{"formula": "NaZnCdGaO4", "sg": "I-4", "xc": "LDA (VWN)", "remark": "doubtful: it includes the strain energy of another functional's geometry", "mixing enthalpy with respect to I-42m NaCd2GaO4 and I-42m NaZn2GaO4 [meV/atom]": -6.889}